First-principles data

Calculations on Bi substituting for Pb in Pb2AlNbO6 (Fm-3m) (1 in 8) with r²SCAN+rVV10 yield a calculated largest energy gap near the Fermi level of 2.426 eV and a calculated energy of the lowest unoccupied state relative to the highest occupied state of 0.086 eV. Calculations on v(Ge)^{×} (site 5 of 6) in tetragonal Ge11Si (P-4m2) (48-site supercell) with DFT-LDA yield a calculated energy of the lowest unoccupied state relative to the highest occupied state of 0.000 eV.